Computed values

[r2SCAN+SOC] PdAu, (110) film, about 10 Å thick ({100} on the underlying cubic axes), with Ag for the outermost Au (remark: doubtful): density of states within about 0.2 eV of the Fermi energy = 0.673 states/eV per atom
[DFT (PBE)] VTiO4 (space group Cmmm): density of states within about 0.2 eV of the Fermi energy = 0.488 states/eV per atom, spin polarization near the Fermi level = 99.63 %, maximum atom-resolved spin moment = 0.953 Bohr magnetons
[r2SCAN meta-GGA] orthorhombic perovskite SrRuO3 (001) surface, 11.1 Å thick: density of states within about 0.2 eV of the Fermi energy = 0.921 states/eV per atom
[DFT (PBEsol)] hafnium zirconium titanium nitride HfZrTiN3 (space group Imm2), (010) slab, 8.9 Å thick: density of states within about 0.2 eV of the Fermi energy = 0.448 states/eV per atom
[AM05] intermetallic RbLi4La (11-20) surface (space group P6/mmm), 7.8 Å thick: density of states within about 0.2 eV of the Fermi energy = 0.726 states/eV per atom
[DFT (PBEsol)] magnesium copper tin antimonide Mg2Cu2SnSb (space group Pmn21), (100) slab, 4.3 Å thick: density of states within about 0.2 eV of the Fermi energy = 0.366 states/eV per atom
[vdW-DF-C09] lanthanum rhodium germanide LaRhGe3 (space group I4mm), (100) slab, 6.6 Å thick: density of states within about 0.2 eV of the Fermi energy = 0.368 states/eV per atom
[DFT-LDA] Zr3CN2 (10-10) surface (space group P-3m1), 11.3 Å thick: density of states within about 0.2 eV of the Fermi energy = 0.329 states/eV per atom
[WC] intermetallic WMo2 (001) surface (space group Fmmm), 13.3 Å thick: density of states within about 0.2 eV of the Fermi energy = 0.757 states/eV per atom
[r2SCAN meta-GGA] MgIn3 (space group I4/mmm), (100) surface, 9.2 Å film: density of states within about 0.2 eV of the Fermi energy = 0.444 states/eV per atom
[DFT (PBE)] CoNiGeSi (space group Pmc21): density of states within about 0.2 eV of the Fermi energy = 0.367 states/eV per atom
[DFT (PBEsol)] hexagonal close-packed Ag (11-20) surface, 4.3 Å thick (remark: doubtful): density of states within about 0.2 eV of the Fermi energy = 0.243 states/eV per atom
[DFT (PBE)] AgAu2 (space group Immm): density of states within about 0.2 eV of the Fermi energy = 0.258 states/eV per atom, mean Fermi velocity ⟨vF⟩ = 12.25 10⁵ m/s
[DFT-LDA] europium rhodium arsenide EuRh2As2 (space group I4/mmm), (100) slab, 4.0 Å thick: density of states within about 0.2 eV of the Fermi energy = 1.461 states/eV per atom, spin polarization near the Fermi level = 41.46 %, maximum atom-resolved spin moment = 6.646 Bohr magnetons
[WC] B2 AuZn (space group Pm-3m): density of states within about 0.2 eV of the Fermi energy = 0.231 states/eV per atom, mean Fermi velocity ⟨vF⟩ = 15.35 10⁵ m/s
[DFT (PBEsol)] Nb3MoCo2 (space group Fmm2): density of states within about 0.2 eV of the Fermi energy = 0.943 states/eV per atom